Formula	Symmetry	Theory	Reflectivity (450 nm) [%]	Reflectivity (550 nm) [%]	Reflectivity (633 nm) [%]	Reflectivity (650 nm) [%]
tetragonal Sc2ZrZn	P4/mmm	r2SCAN meta-GGA	50	53	49	49
hexagonal Y3PdZn3Si2	P-62m	r2SCAN meta-GGA	49	46	49	49
orthorhombic TiMoGe	Pmmn	r2SCAN meta-GGA	55	53	54	55
tetragonal Ba2EuO4	I4/mmm	r2SCAN meta-GGA	30	35	20	19
tetragonal TbRhIn5	P4/mmm	r2SCAN meta-GGA	60	58	58	59
tetragonal BaCaMg	P4/nmm	r2SCAN meta-GGA	48	72	70	69
NiPd3Te2	Ibam	r2SCAN meta-GGA	41	45	54	55
BaPt2Cu	R-3m	r2SCAN meta-GGA	44	42	48	49
tetragonal TiTaVRh	P4mm	r2SCAN meta-GGA	49	56	58	58
β-ErH2	Fm-3m	r2SCAN meta-GGA	28	17	3	1
Ti2Rh9Zn	P4/mmm	r2SCAN meta-GGA	66	66	69	69
hexagonal AgAuIn2O4	P-6m2	r2SCAN meta-GGA	23	20	19	18